{"formula": "zinc tungsten selenide ZnWSe4", "sg": "C2/c", "case": "pressure: 1.5 GPa", "xc": "rVV10", "average DOS within approximately ±0.4 eV of the Fermi level [states/eV per atom]": 0.318}
{"formula": "LiBa2CuP2", "sg": "P-6m2", "xc": "PET-MAD-S 1.6+D3(BJ) (machine-learned potential)", "V/N [Å^3/atom]": 23.7}